[optB86b-vdW on r2SCAN geometries] titanium monosilicide (Pnma, No. 62), vanadium substituting for silicon: atomic magnetic moment of vanadium = 0 μB